{"formula": "CsRb2Na3P2", "sg": "R-3m", "case": "on the lattice of CsRb2Na3As2", "xc": "r²SCAN", "remark": "without LO-TO splitting", "highest phonon wavenumber at q = 0 (without LO–TO splitting) [1/cm]": 290}
{"formula": "Ga5PAs3Sb", "sg": "R3m", "case": "+2.25% uniaxial strain along [11-20]", "xc": "HSE06", "theoretical minimum direct band gap [eV]": 0.268}